Computed values

crystal; space group; system; functional; remark; result
Zr5CN4; Immm; neutral Zr vacancy (site 3 of 3), 30-atom cell; HSE06; -; DOS near EF (about ±0.4 eV) 0.215 states/eV per atom
Sc5HfZn6; Cmmm; (010) facet, 14.0 Å thick; HSE06; -; calculated bandgap energy 0.00 eV
Co2AgAl; P3m1; (11-20) facet, 4.0 Å thick; HSE06; -; calculated bandgap energy 0.00 eV
LaAu4AgGa2; R-3m; -; r2SCAN; -; "lattice parameter a 4.448 Å; c lattice constant 28.12 Å"
Tl3OAt; P63/mmc; neutral interstitial H (H(i)), 30-site supercell; LDA; -; "net magnetic moment of the simulation cell (spin only) 1 μ_B; maximum local spin moment 0.357 μ_B"
Pd4Au2Cu5; C2/m; (100) facet, 19.2 Å thick; r2SCAN; -; specific surface energy 1.66 J m⁻²
Sc2HfIr3; P4/mmm; (110) surface, 4.4 Å film; PET-MAD-S 1.6 (machine-learned potential); -; specific surface energy 1.95 J m⁻²
AuBiAs; P213; (001) surface, 6.6 Å film; r2SCAN; -; ionization potential 4.70 eV
Fe5Pt2Pd2Ni; P4mm; (110) surface, 3.7 Å film; HSE12; doubtful: it includes the strain energy of another functional's geometry; specific surface energy 1.73 J m⁻²
CaIn3Bi2; C2/c; (110) facet, 11.2 Å thick; r2SCAN+SOC; doubtful: it includes the strain energy of another functional's geometry; specific surface energy 0.26 J m⁻²
Ti4Fe3Pd; P4/mmm; -; BEEF-vdW; -; magnetization M 0.08 μ_B/atom
MgSeO4; I-4; (100) facet, 8.1 Å thick; MACE-MPA-0 (machine-learned potential); -; specific surface energy 0.29 J m⁻²
Fr2RbLuF6; Fm-3m; -; HSE06; -; ΔEf -3.39 eV per atom
Pd3CuZn; Cmcm; (001) surface, 8.1 Å film; HISS; -; workfunction 4.83 eV
GaAl3P2As2; Amm2; -; r2SCAN; -; V/N 21.6 Å^3/atom
Nb4W2RuCu; R-3m; Ta substituting for W (Ta(W)), 1 out of 8; r2SCAN; -; "lattice parameter a 4.511 Å; c lattice constant 22.15 Å; average distance from the impurity site to the 8 nearest atoms 2.784 Å; atomic volume change ΔΩ/Ω0 0.314 %"
Mg2Sc2Zr; I4/mmm; (101) facet, 9.5 Å thick; r2SCAN; -; "mean distance to the closest neighbouring atom 3.080 Å; vertical distance between the film's topmost and bottommost nuclei 8.876 Å; smallest interatomic separation 3.021 Å"
Sc2Pt2Ga3Al; Cm; (010) surface, 8.4 Å film; r2SCAN; -; DOS near EF (about ±0.2 eV) 0.430 states/eV per atom
Sc4RhNi2; R-3m; neutral Ni interstitial, 28-atom cell, from the pure elements; r2SCAN+rVV10; -; formation enthalpy -1.07 eV
CaY2Pd; P4/mmm; neutral Pd monovacancy (V(Pd)), 32-atom simulation cell, with respect to the elemental phases; r2SCAN+rVV10; -; formation enthalpy 2.29 eV
Pt2Cu5; C2/c; -; PET-OMat-S (machine-learned potential); -; V/N 13.1 Å^3/atom
Mo3VSe8; Pmm2; -; r2SCAN+rVV10; -; DOS near EF (about ±0.4 eV) 0.323 states/eV per atom
TaFe2Al; P4/mmm; Pb substituting for Al (Pb(Al)), 1 out of 8; BLYP; doubtful: it includes the strain energy of another functional's geometry; substitution energy E_sub 3.73 eV
Zr6GaSb2; P-62m; -; BEEF-vdW; -; V/N 22.2 Å^3/atom